Task: estimate the r2SCAN+rVV10 result for Rb2PbThSe4 (P2/m).
Answer: CBM effective mass 0.91 m₀

Q: What does r2SCAN+rVV10 give for C10H6CaN4O4 (I41/amd)?
A: The CBM effective mass is 4.50 m₀.

Q: What does r2SCAN+rVV10 give for monoclinic USnS4 (C2/m, monoclinic)?
A: The CBM effective mass is 3.90 m₀.

Q: What does r2SCAN+rVV10 give for Rb3Se2S (P-62m)?
A: The CBM effective mass is 0.42 m₀.